Simulation summary

crystal	space group	method	result
CNTi4Zn2	P-3m1, trigonal	r2SCAN meta-GGA	electrons per atom (filled shells, Ti 3d) 2.8; band centre from the Fermi level (filled shells, Ti 3d) -2.19 eV; electrons per atom (filled shells, Zn 3d) 9.9; band centre from the Fermi level (filled shells, Zn 3d) -6.88 eV; electrons per atom (filled shells, C 2p) 3.4; band centre from the Fermi level (filled shells, C 2p) -3.46 eV
Cl2INa5O4	Amm2, orthorhombic	r2SCAN meta-GGA	electrons per atom (filled shells, I 5p) 2.3; band centre from the valence band top (filled shells, I 5p) -5.18 eV; electrons per atom (filled shells, Cl 3p) 5.8; band centre from the valence band top (filled shells, Cl 3p) -1.99 eV; electrons per atom (filled shells, O 2p) 5.1; band centre from the valence band top (filled shells, O 2p) -1.99 eV
LiRbSe3Zr	P2_1/m, monoclinic	r2SCAN+rVV10	electrons per atom (filled shells, Rb 4p) 6.0; band centre from the valence band top (filled shells, Rb 4p) -10.55 eV; electrons per atom (filled shells, Zr 4d) 2.6; electrons per atom (filled shells, Se 4p) 4.9; band centre from the valence band top (filled shells, Se 4p) -1.86 eV
KAuI2 (potassium diiodoaurate(I))	R-3m, rhombohedral	r2SCAN+rVV10	electrons per atom (filled shells, K 3p) 6.0; band centre from the valence band top (filled shells, K 3p) -12.87 eV; electrons per atom (filled shells, Au 5d) 9.8; band centre from the valence band top (filled shells, Au 5d) -1.76 eV; electrons per atom (filled shells, I 5p) 5.5; band centre from the valence band top (filled shells, I 5p) -1.42 eV